Ga8Te3SeS4, sheet
functional: LDA
remark: doubtful: it includes the strain energy of another functional's geometry
enthalpy of mixing from the two-dimensional end members Ga2SeS and Ga2TeS of the same structure type: 3.413 meV per atom